Computed values

magnesium aluminium hydride, neutral aluminum vacancy in a sheet, supercell size: 44 atoms, reference: pure elements / PBE (remark: doubtful: it includes the strain energy of another functional's geometry) / defect formation energy: 6.34 eV
GeSiO4 (P21/c) / HSEsol / calculated smallest direct gap: 4.642 eV
GeSnSSe (R3m), (11-20) surface, 6.0 Å film / PET-MAD-S 1.6 (machine-learned potential) / surface energy: 0.39 J/m²
Ti2CN (R-3m) / PBEsol / density of states within about 0.4 eV of the Fermi level: 0.309 states/eV per atom